DFT results

zinc-blende GaAs (space group F-43m), Sb on Ga's site, net spin 1 μB at charge +1 and 0 μB at charge 0
functional: r2SCAN + one-dimensional multiphonon theory with HSE06 coupling
remark: such values missed their lab check badly, and real capture can be far faster
direct multiphonon capture cross-section at 300 K (electron capture at charge +1): 7.1e-14 cm²

alpha-Al2O3 (space group R-3c), C on O's site next to interstitial H, net spin 1 μB at charge +2 and 0 μB at charge +1, in a metastable form at charge +2
functional: DD-r2SCAN + one-dimensional multiphonon theory with HSE06 coupling
remark: one charge is never the lowest (negative U); such values missed their lab check badly, and real capture can be far faster
direct multiphonon capture cross-section at 300 K (hole capture at charge +1): 2.9e-20 cm²